DFT results

[DFT (PBEsol)] Ag3SnSb (P21/m): Ag–neighbour distance averaged over the 10 closest atoms = 2.950 Å
[DFT (PBEsol)] Ti6Ag3Au5 (Amm2): Ag–neighbour distance averaged over the 10 closest atoms = 2.821 Å